{"formula": "Ba2CoRuO6", "sg": "No. 139", "xc": "r²SCAN+U", "nearest neighbours (Ru–O) [Å]": 1.94, "nearest neighbours (Co–O) [Å]": 1.98, "nearest neighbours (Ba–O) [Å]": 2.83}
{"formula": "Ca3NiCu2", "sg": "No. 62", "xc": "DFT (r2SCAN)", "mean Bader charge (Ca) [e]": 1.28, "mean Bader charge (Ni) [e]": -1.10, "mean Bader charge (Cu) [e]": -1.38}
{"formula": "BiCm3Sn4O14", "sg": "No. 166", "xc": "DFT (r2SCAN)", "effective density of valence states at 300 K [per cm³]": 1.2e+20, "distance to the next valence band of its spin [eV]": 0.00, "distance to the valence top of the other spin [eV]": 0.14}
{"formula": "YRhSn2", "sg": "No. 63", "xc": "DFT (r2SCAN)", "mean Bader charge (Y) [e]": 1.64, "mean Bader charge (Rh) [e]": -1.21, "mean Bader charge (Sn) [e]": -0.21}
{"formula": "Pd12Bi3Sb", "sg": "No. 123", "xc": "DFT (r2SCAN)", "calculated band gap [eV]": 0.00}
{"formula": "Al(OH)2At·2H2O", "sg": "No. 15", "xc": "r²SCAN+rVV10", "electrons per atom (filled shells, Al 3p)": 0.7, "band centre from the valence band top (filled shells, Al 3p) [eV]": -5.34, "electrons per atom (filled shells, O 2p)": 5.1, "band centre from the valence band top (filled shells, O 2p) [eV]": -4.83, "electrons per atom (filled shells, H 1s)": 0.4, "band centre from the valence band top (filled shells, H 1s) [eV]": -7.64}
{"formula": "CaAgAl", "sg": "No. 74", "xc": "DFT (r2SCAN)", "elastic constant (C44) [GPa]": 40.3, "elastic constant (C55) [GPa]": 42.5, "elastic constant (C66) [GPa]": 31.8}
{"formula": "Pu2O(PO4)2", "sg": "No. 20", "xc": "r²SCAN+U", "energy above hull [meV/atom]": 0.0, "density [g/cm³]": 5.79}
{"formula": "yttrium hafnate pyrochlore", "xc": "DFT (r2SCAN)", "bulk modulus [GPa]": 182}
{"formula": "Ba2P6O17", "sg": "No. 4", "xc": "DFT (r2SCAN)", "shear modulus [GPa]": 21.7, "Young's modulus [GPa]": 53.5, "Poisson ratio": 0.23, "density [g/cm³]": 3.41, "hydrostatic bulk modulus [GPa]": 32.7, "universal anisotropy index": 0.49}
{"formula": "NiGeS3", "sg": "No. 12", "xc": "r²SCAN + SOC", "valence spin splitting [meV]": 0.00, "valence spin splitting coefficient α [eV Å]": 0.00, "conduction spin splitting [meV]": 0.00, "conduction spin splitting coefficient α [eV Å]": 0.00}
{"formula": "InGaWO6", "sg": "No. 163", "xc": "hybrid DFT (HSE06)", "calculated least direct gap [eV]": 4.27, "calculated band gap with spin-orbit coupling [eV]": 4.07, "calculated least direct gap with spin-orbit coupling [eV]": 4.24}
{"formula": "Sr2RhPtZn6", "sg": "Fm-3m", "xc": "DFT (r2SCAN)", "formation energy [eV per atom]": -0.40}
{"formula": "Mg2Ir3Sn", "sg": "Cmmm", "xc": "DFT (r2SCAN)", "interband ε2 (3 eV)": 13, "interband ε2 (5 eV)": 7.2}
{"formula": "Ba3Pt4In2Ga2", "sg": "No. 164", "xc": "DFT (r2SCAN)", "quadrupole coupling size (Ga) [MHz]": 54.1, "highest NQR line (Ga) [MHz]": 27.1}
{"formula": "Y3PTe2", "sg": "C2/m", "xc": "r²SCAN+rVV10", "volume [Å³ per atom]": 26.8}
{"formula": "layered double perovskite BaLaCo2O6", "xc": "r²SCAN+U", "mean Bader basin volume (Ba) [Å³]": 20.2, "mean Bader basin volume (La) [Å³]": 17.1, "mean Bader basin volume (Co) [Å³]": 7.1, "mean Bader basin volume (O) [Å³]": 11.4}
{"formula": "Ba2MgAl3Ge4", "sg": "P-4m2", "xc": "DFT (r2SCAN)", "colour CIELAB (L*)": 75, "colour CIELAB (a*)": -2, "colour CIELAB (b*)": -5, "colour CIELAB (C*)": 6}
{"formula": "Zn2GaSn", "sg": "No. 122", "xc": "DFT (r2SCAN)", "quadrupole coupling size (Ga) [MHz]": 48.3, "highest NQR line (Ga) [MHz]": 24.1, "field gradient Vzz (Sn) [×10²¹ V/m²]": -18.9, "field gradient's asymmetry (Sn)": 0.00}
{"formula": "TaW3Mo8", "sg": "No. 65", "xc": "DFT (r2SCAN)", "resistivity times mean free path along worst axis [×10⁻¹⁶ Ω m²]": 8.79}
{"formula": "AgNb2Se2S4", "sg": "No. 12", "xc": "r²SCAN+rVV10", "reflectance (450 nm) [%]": 35, "reflectance (550 nm) [%]": 35, "reflectance (633 nm) [%]": 38, "reflectance (650 nm) [%]": 38}
{"formula": "SrPt2Au4", "sg": "No. 139", "xc": "DFT (r2SCAN)", "absorption of a small sphere in water (400 to 700 nm) [μm²/μm³]": 19, "absorption of a small sphere in water (700 to 1350 nm) [μm²/μm³]": 5.0}
{"formula": "RhSbS4", "sg": "No. 12", "xc": "r²SCAN+rVV10", "shear modulus [GPa]": 29.5, "Young's modulus [GPa]": 72.3, "Poisson ratio": 0.23, "density [g/cm³]": 4.70, "hydrostatic bulk modulus [GPa]": 30.6, "universal anisotropy index": 5.9}
{"formula": "Cs2Al2Sb2O7", "sg": "No. 164", "xc": "DFT (r2SCAN)", "electron mass (in the ab plane) [m_e]": 0.63, "electron mass (along c) [m_e]": 1.4}
{"formula": "Nb3SeBr3Cl4", "sg": "No. 156", "xc": "r²SCAN+rVV10", "nearest neighbours (Nb–Cl) [Å]": 2.42, "nearest neighbours (Nb–Se) [Å]": 2.51, "nearest neighbours (Nb–Br) [Å]": 2.67}
{"formula": "Li4Ca3Si2N6", "sg": "No. 12", "xc": "DFT (r2SCAN)", "hole mass (along b) [m_e]": 0.55, "hole mass (at 4° from [10−1]) [m_e]": 0.85, "hole mass (at 2° from [101]) [m_e]": 4.6}
{"formula": "Ba3Sc2O7", "sg": "No. 139", "xc": "DFT (r2SCAN)", "resistivity times mean free path along worst axis [×10⁻¹⁶ Ω m²]": 44.7, "spin polarisation of current [%]": -100}
{"formula": "SrGa2Si2", "sg": "No. 139", "xc": "DFT (r2SCAN)", "nearest neighbours (Si–Si) [Å]": 2.42, "nearest neighbours (Ga–Si) [Å]": 2.59, "nearest neighbours (Sr–Ga) [Å]": 3.31}
{"formula": "V3S", "sg": "I-42m", "xc": "DFT (r2SCAN)", "plasma frequency [eV]": 1.93, "rms Fermi velocity [×10⁵ m/s]": 1.52, "resistivity times mean free path [×10⁻¹⁶ Ω m²]": 21.6, "lowest plasma frequency [eV]": 1.68, "highest plasma frequency [eV]": 2.35, "resistivity times mean free path along best axis [×10⁻¹⁶ Ω m²]": 15.5}
{"formula": "CsNaOsO4", "sg": "I-4", "xc": "DFT (r2SCAN)", "mean Bader basin volume (Cs) [Å³]": 36.4, "mean Bader basin volume (Na) [Å³]": 9.8, "mean Bader basin volume (Os) [Å³]": 17.9, "mean Bader basin volume (O) [Å³]": 19.2}
{"formula": "CuSeO3", "sg": "P21/c", "xc": "r²SCAN+rVV10 shifted to the HSE06 gap", "refractive index at long wavelengths": 1.99, "electronic permittivity": 3.95, "refractive index at 589 nm": 2.05, "birefringence at long wavelengths": 0.233, "birefringence at 589 nm": 0.274, "Abbe number": 18}
{"formula": "Sr4Ti3VO12", "sg": "No. 139", "xc": "r²SCAN+U", "distance to the next valence band of its spin [eV]": 1.03}